Calculated properties

1. antiferrodistortive SrTiO3, Os_Ti, charge +3, spin 1/2, about C1 symmetry, nucleus: Ti with 6 O at 1.86 to 2.11 Å, 4.0 Å from the atom with the most spin, mean of 2 alike: HSE06 (remark: not checked against measurements; some of the distortion may be the host's own) e²qQ/h of ⁴⁷Ti 21.3 MHz, EFG asymmetry parameter η 0.28
2. rutile (TiO2), vanadium incorporated on the Ti sublattice, charge 0, spin 1/2, about C2v symmetry, nucleus: Ti with 6 O at 1.94 to 1.98 Å, 3.58 Å from the atom with the most spin, mean of 4 alike: PBEsol on HSE06 geometries (remark: not checked against measurements; its structure isn't quite that of the measured centre) e²qQ/h of ⁴⁷Ti -15.4 MHz
3. wurtzite AlN (P63mc), Ti on Al's site next to Zr on Al's site, charge 0, spin 1, about Cs symmetry, nucleus: Ti with 4 N at 1.99 to 2.10 Å, part of the defect and with the most spin: PBEsol on HSE06 geometries (remark: not checked against measurements; the ground state is unsure) e²qQ/h of ⁴⁷Ti 19.3 MHz